DFT results

Formula; Symmetry; Case; Functional; Seebeck coefficient at 600 K (doping 1e+18 per cm³) [μV/K]; Seebeck coefficient at 600 K (doping 1e+19 per cm³) [μV/K]; Seebeck coefficient at 600 K (doping 1e+20 per cm³) [μV/K]; Seebeck coefficient at 600 K (doping 1e+21 per cm³) [μV/K]
lithium boronitride (Li3BN2); P2_1/c, #14; electrons; HSE06 + spin-orbit coupling; -615; -417; -224; -74